Calculated properties

[rev-vdW-DF2] rhombohedral VSr₃AsO₈ [R3m] (remark: doubtful: the cell and its end members may not have kept one structure): ΔH_mix relative to Sr₃V₂O₈ (R-3m) and Sr₃As₂O₈ (R-3m) = -0.329 meV atom⁻¹